First-principles data

| crystal | space group | system | method | result |
|---|---|---|---|---|
| orthorhombic CuAlSnS4 | Imma | - | HSE06 | calculated smallest direct gap 1.52 eV |
| orthorhombic Na2PtTe2 | Cmc21 | - | HSE06 | calculated smallest direct gap 2.02 eV |
| monoclinic RbNa2Mo3As3 | P21/m | spin-restricted | r2SCAN | calculated smallest direct gap 0.13 eV |
| cubic Ba2OsH6 | Fm-3m | - | HSE06 | calculated smallest direct gap 3.38 eV |
| tetragonal CsSiBS4 | I-4 | - | r2SCAN | calculated smallest direct gap 3.83 eV |
| tetragonal Zn4TeS3 | I-42m | - | HSEsol | calculated smallest direct gap 2.63 eV; calculated band-gap energy (incl. SOC) 2.49 eV; density 4.74 g/cm3; signed distance to the hull of all other phases (positive above) 40 meV/atom |
| KNiRuO4 | Pm | - | HSE06 | calculated smallest direct gap 1.06 eV; density 4.47 g/cm3 |
| Na2FeTeO6 | P-1 | - | PBE | calculated smallest direct gap 0.72 eV |
| monoclinic Pd3Br2Cl4 | C2/m | - | HSE06 | calculated smallest direct gap 2.22 eV |
| rhombohedral Sn3WO6 | R3m | - | r2SCAN | calculated smallest direct gap 2.66 eV |
| tetragonal La2ZrO2N2 | I4/mmm | - | r2SCAN | calculated smallest direct gap 1.07 eV |
| orthorhombic Ba2Pb2Pa2O11 | Amm2 | - | r2SCAN | calculated smallest direct gap 2.10 eV |
| CsLiCd3S4 | R3m | - | HSE06 | calculated smallest direct gap 2.39 eV |
| tetragonal Li4Ga2GeAs2 | I-4m2 | - | HSE06 | calculated smallest direct gap 0.65 eV |
| rhombohedral Gd3CHSe2 | R3m | - | PBE | calculated smallest direct gap 0.33 eV |
| rhombohedral Rb2Zn(CO3)2 | R-3m | - | HSE06 | calculated smallest direct gap 5.12 eV |